{"compound": "IrRh2Ni2Al5", "space_group": "R3m", "system": "(11-20) surface, 4.2 Å film", "method": "HSE12s", "calculated bandgap [eV]": 0.0}
{"compound": "ordered Hf0.5Zr2.5C2", "space_group": "C2/m, no. 12", "method": "MACE-MPA-0 (machine-learned potential)", "bulk elastic modulus [GPa]": 170}
{"compound": "Ag-Cu-In compound AgCu6In", "space_group": "P-6m2, no. 187", "system": "Mn_Cu (site 1 of 2), 1 out of 18", "method": "DFT-r2SCAN", "density of states within about 0.4 eV of the Fermi energy [states/eV per atom]": 0.274, "spin polarisation of the electronic states near the Fermi level [%]": -8.41, "net spin magnetic moment per cell [μB]": 4.335, "largest on-site spin moment [μB]": 4.075}
{"compound": "Zr3TiN4", "space_group": "P-1", "system": "P substituting for N (next to 1 Ti and 5 Zr), 1 in 16", "method": "DFT-PBEsol", "substitution energy E_sub [eV]": 3.4}
{"compound": "rutile vanadium dioxide", "system": "(101) surface, 7.2 Å thick layer", "experimental value": "VO2 (P21/c): work function = 4.81 eV", "method": "DFT-PBEsol", "workfunction [eV]": 4.8}
{"compound": "Ga2Al4AsSb5", "space_group": "P3m1", "system": "neutral Al vacancy (site 2 of 4), 36-atom cell", "method": "DFT-r2SCAN", "remark": "doubtful", "net spin magnetic moment per cell [μB]": 0.999}
{"compound": "Zr-Nb-Sn compound Zr3Nb2Sn3", "space_group": "P6_3/mcm, no. 193", "system": "Sn_i^×, calculated in a cell of 32 atoms", "method": "DFT-r2SCAN", "density of states within about 0.4 eV of the Fermi energy [states/eV per atom]": 0.530}
{"compound": "Fe6CoPtNi4", "space_group": "Cm", "system": "neutral Pt-on-Ni antisite (site 1 of 4), 36-atom cell", "method": "DFT-r2SCAN", "density of states within about 0.4 eV of the Fermi energy [states/eV per atom]": 0.716, "spin polarisation of the electronic states near the Fermi level [%]": -63.02, "net spin magnetic moment per cell [μB]": 65.85, "largest on-site spin moment [μB]": 3.059}
{"compound": "Y2CoAl4Ge2", "space_group": "I4/mmm", "method": "r²SCAN+rVV10", "density of states within about 0.2 eV of the Fermi energy [states/eV per atom]": 0.223}
{"compound": "Mo-W-Ru-Cu compound MoWRu5Cu", "space_group": "Amm2, no. 38", "method": "DFT-r2SCAN", "density of states within about 0.4 eV of the Fermi energy [states/eV per atom]": 0.741, "mixing energy relative to W2Ru5Cu and Mo2Ru5Cu in the Amm2 structure [meV per atom]": -0.039}
{"compound": "ordered Ti2Ge0.5Si0.5", "space_group": "P4/mcc, no. 124", "system": "(101) surface, 3.9 Å thick layer", "method": "DFT (LDA)", "remark": "doubtful: it includes the strain energy of another functional's geometry", "surface energy γ [J/m2]": 2.3}
{"compound": "6R-calcium disilicide", "system": "(11-20) surface, 3.9 Å thick layer", "method": "DFT-PBEsol", "workfunction [eV]": 3.7}
{"compound": "Se2F", "space_group": "P1, no. 1", "system": "Cl_Se (site 4 of 4), Cl doping level: 4.17%", "method": "r²SCAN+D3(BJ)", "net spin magnetic moment per cell [μB]": 1, "largest on-site spin moment [μB]": 0.236}
{"compound": "Ba2YS3 (barium yttrium sulfide)", "system": "(010)-cut slab, ~13 Å thick, indexed on the ordered crystal's axes, outermost S replaced by Se", "method": "DFT-r2SCAN", "calculated bandgap [eV]": 0.0}
{"compound": "In2MnZr2Se6", "space_group": "C2/m", "system": "(010) surface, 11.3 Å film", "method": "PBEsol+DMFT", "largest persistent d-electron local moment in the paramagnet [μB]": 4.761, "largest instantaneous d-shell moment m_inst [μB]": 4.787}
{"compound": "Ga2Zr8BC", "space_group": "P422, no. 89", "method": "DFT-PBEsol", "enthalpy of formation [eV/atom]": -0.4}